* amorphous HfO2 with 6.7 OH per nm², reaction O-H* + ZnEt2 → O-ZnEt* + C2H6 (ZnEt2 = diethylzinc) at a full inhibitor layer of (dimethylamino)trimethylsilane (bound by SiMe3(NMe2) + H* → SiC3H9* + C2H7N; 2.5 per nm²), 1.19 nm² cell: r2SCAN+rVV10 (remark: one patch of a glass that a learned potential made) Bader charge of the reacting O atom at the transition state -1.31 e, Bader charge of the reacting H atom at the transition state 0.51 e, Bader charge of the reacting Zn atom at the transition state 0.95 e, Bader charge of the reacting C atom at the transition state -0.38 e
* amorphous Al2O3 with 7.2 OH per nm², reaction [C6H5FN]* + MoCl5 → Cl* + [C6H5FN]MoCl4 at a full inhibitor layer of FC6H4NH2 (bound by FC6H4NH2 + OH* → C6H5NF* + H2O; 3.6 per nm²), 1.11 nm² cell: optB88-vdW//r2SCAN+rVV10 (remark: not checked against measurements; from a constrained structure, not a true saddle; one patch of a glass that a learned potential made; the constraint may raise the top; the slab has a lower form) transition-state energy (relative to the separated reactants) 0.49 eV